1. La₄PdAg₃ (space group Pmm2), biaxially strained by +1.5% in the (001) plane, cell otherwise fixed: r2SCAN+SOC density of states within about 0.2 eV of the Fermi energy 0.905 states/eV per atom